Computed values

magnesium selenide (MgSe) [P6_3/mmc] by a fit to the RPA's screening (on r2SCAN's bands) -> inverse screening length 1.16 Å⁻¹
strontium lanthanum titanium oxide (SrLa4Ti4O15) [P321] by a fit to the RPA's screening (on r2SCAN's bands) -> inverse screening length 1.45 Å⁻¹
sodium strontium phosphide (Na4SrP2) [R-3m] by a fit to the RPA's screening (on r2SCAN's bands) -> inverse screening length 1.08 Å⁻¹
Mg2P2Se6 [R-3] by a fit to the RPA's screening (on r2SCAN's bands) -> inverse screening length 1.21 Å⁻¹
kesterite-type Cu2S4SnZn by a fit to the RPA's screening (on r2SCAN's bands) -> inverse screening length 1.26 Å⁻¹
Cs2Se2Te [Cmc2_1] by a fit to the RPA's screening (on r2SCAN's bands) -> inverse screening length 1.12 Å⁻¹
Rb2TlI3 [P-3m1] by a fit to the RPA's screening (on r2SCAN's bands) -> inverse screening length 1.09 Å⁻¹
strontium tin sulfide (Sr2SnS4) [Ama2] by a fit to the RPA's screening (on r2SCAN's bands) -> inverse screening length 1.24 Å⁻¹